Calculations on hexagonal Ba8Zn7PtC8O24F16 (space group P-6, no. 174) (no spin) with r2SCAN yield a formation enthalpy of -2.49 eV per atom.